| crystal | space group | case | functional | result | expt. |
|---|---|---|---|---|---|
| scheelite ErO4V | - | - | r²SCAN | calculated density 6.80 g cm⁻³; formation energy with respect to competing phases 23 meV per atom | - |
| HPrSe | P6_3/mmc, #194 | - | r²SCAN | calculated density 6.41 g cm⁻³; formation energy with respect to competing phases -98 meV per atom | - |
| As2Se2Sr3Zn2 | R-3m, #166 | - | r2SCAN+rVV10 | calculated density 5.05 g cm⁻³; formation energy with respect to competing phases 12 meV per atom; crystal binding energy relative to isolated atoms 3.80 eV/atom | - |
| V4Mo2C5 | C2/m | - | r²SCAN | calculated density 6.69 g cm⁻³; formation energy with respect to competing phases 56 meV per atom; crystal binding energy relative to isolated atoms 6.62 eV/atom; total density of states (TDOS) at E_F 0.52 per eV per atom | - |
| LaO8RuSr3Zn | Amm2, #38 | - | r²SCAN | calculated density 5.97 g cm⁻³; formation energy with respect to competing phases -12 meV per atom; crystal binding energy relative to isolated atoms 5.41 eV/atom | - |
| C8Sc3V7 | I4/m, #87 | - | r²SCAN | calculated density 4.98 g cm⁻³; formation energy with respect to competing phases 14 meV per atom; total density of states (TDOS) at E_F 0.37 per eV per atom | - |
| CsHf24Sb20Te8 | P-6m2 | - | r2SCAN+rVV10 | calculated density 8.59 g cm⁻³; formation energy with respect to competing phases 42 meV per atom; crystal binding energy relative to isolated atoms 5.18 eV/atom; total density of states (TDOS) at E_F 0.44 per eV per atom | - |
| CaP6Pt4 | R-3, #148 | - | r²SCAN | calculated density 8.90 g cm⁻³; formation energy with respect to competing phases 6 meV per atom; crystal binding energy relative to isolated atoms 5.03 eV/atom | - |
| ordered Rb0.25K0.75Cu3Se2 | P-3m1, #164 | - | r²SCAN | calculated density 4.28 g cm⁻³; formation energy with respect to competing phases 35 meV per atom; crystal binding energy relative to isolated atoms 3.43 eV/atom | - |
| Al2Nb3Si2U2 | Pnma, #62 | - | r²SCAN | calculated density 8.46 g cm⁻³; formation energy with respect to competing phases 129 meV per atom; crystal binding energy relative to isolated atoms 5.59 eV/atom; total density of states (TDOS) at E_F 0.62 per eV per atom | - |
| GaTe | P-3m1, #164 | - | r2SCAN+rVV10 | calculated density 5.38 g cm⁻³; formation energy with respect to competing phases 9 meV per atom; crystal binding energy relative to isolated atoms 3.18 eV/atom | GaTe (monoclinic, C2/m): density 5.44 g/cm³ |
| BiNaPb2S4 | P2/m, #10 | - | r2SCAN+rVV10 | calculated density 6.54 g cm⁻³; formation energy with respect to competing phases 31 meV per atom; crystal binding energy relative to isolated atoms 3.53 eV/atom | - |
| Ge2OSSr6 | P2_1/c, #14 | - | r²SCAN | calculated density 4.02 g cm⁻³; crystal binding energy relative to isolated atoms 3.85 eV/atom | - |
| AgAu5Pd3 | P31m, #157 | - | r²SCAN | calculated density 15.69 g cm⁻³; formation energy with respect to competing phases 40 meV per atom; crystal binding energy relative to isolated atoms 3.64 eV/atom; total density of states (TDOS) at E_F 0.38 per eV per atom | - |
| CaCuSbS3 | Pmn21 | - | r2SCAN+rVV10 | calculated density 4.14 g cm⁻³; formation energy with respect to competing phases 48 meV per atom; crystal binding energy relative to isolated atoms 4.06 eV/atom | - |
| Fe5Ni4 | C2/m, #12 | - | r²SCAN | calculated density 8.38 g cm⁻³; formation energy with respect to competing phases 76 meV per atom; crystal binding energy relative to isolated atoms 4.68 eV/atom; total density of states (TDOS) at E_F 0.69 per eV per atom | - |
| AsBa6Mo5O24 | P-1, #2 | - | r2SCAN+U | calculated density 4.87 g cm⁻³; formation energy with respect to competing phases 33 meV per atom | - |
| Al4GeSb2Te | I-42m, #121 | - | r2SCAN+rVV10 | calculated density 4.11 g cm⁻³; formation energy with respect to competing phases 5 meV per atom; crystal binding energy relative to isolated atoms 3.63 eV/atom | - |
| ordered MgSe0.5S0.5 | Pnma, #62 | - | SCAN | calculated density 2.73 g cm⁻³ | - |
| B2Be3N2O3 | R3m, #160 | - | r²SCAN | calculated density 3.22 g cm⁻³; crystal binding energy relative to isolated atoms 6.42 eV/atom | - |
| CuGaGeSiP4 | Pc | - | SCAN | calculated density 3.96 g cm⁻³ | - |
| GeMnNd | P4/nmm, #129 | - | r²SCAN | calculated density 6.94 g cm⁻³; formation energy with respect to competing phases -33 meV per atom; total density of states (TDOS) at E_F 0.08 per eV per atom | - |
| Al4As2CsRu10Ti4 | I4/mmm, #139 | - | r²SCAN | calculated density 7.56 g cm⁻³; formation energy with respect to competing phases 37 meV per atom; crystal binding energy relative to isolated atoms 5.59 eV/atom; total density of states (TDOS) at E_F 0.38 per eV per atom | - |
| EuAg12Cd5Sn5SiTe12Se12 | C2 | - | r2SCAN+rVV10 | calculated density 5.91 g cm⁻³; formation energy with respect to competing phases 79 meV per atom; crystal binding energy relative to isolated atoms 3.08 eV/atom | - |
| AsNbSi | P4/nmm, #129 | - | r²SCAN | calculated density 6.69 g cm⁻³; formation energy with respect to competing phases -73 meV per atom; crystal binding energy relative to isolated atoms 5.30 eV/atom; total density of states (TDOS) at E_F 0.17 per eV per atom | - |
| VNiPt | Imm2 | no spin | r²SCAN | calculated density 13.15 g cm⁻³; crystal binding energy relative to isolated atoms 5.45 eV/atom; total density of states (TDOS) at E_F 0.772 per eV per atom | - |
| Cs2O4U | I4/mmm, #139 | - | r²SCAN | calculated density 6.50 g cm⁻³; formation energy with respect to competing phases -98 meV per atom; crystal binding energy relative to isolated atoms 5.44 eV/atom | density 6.59 g/cm³ (ceramic, 298 K, theoretical density from X-ray lattice parameters, spark plasma sintered sample, powder XRD) |
| AlLiO4SrZn | I-4, #82 | - | r²SCAN | calculated density 4.38 g cm⁻³; formation energy with respect to competing phases 25 meV per atom; crystal binding energy relative to isolated atoms 5.10 eV/atom | - |
| AcRh2Si2 | I4/mmm, #139 | - | r²SCAN | calculated density 8.58 g cm⁻³; formation energy with respect to competing phases 30 meV per atom; crystal binding energy relative to isolated atoms 5.79 eV/atom; total density of states (TDOS) at E_F 0.47 per eV per atom | - |
| F8OV2 | P-1, #2 | - | r2SCAN+U+rVV10 | calculated density 3.31 g cm⁻³; formation energy with respect to competing phases -8 meV per atom | - |
| As2O6SnTl2 | P-3m1, #164 | - | r2SCAN+rVV10 | calculated density 7.04 g cm⁻³; formation energy with respect to competing phases 17 meV per atom; crystal binding energy relative to isolated atoms 4.22 eV/atom | - |
| Ba4CrMn3O32S8 | C2, #5 | - | r2SCAN+U | calculated density 3.69 g cm⁻³; formation energy with respect to competing phases 39 meV per atom | - |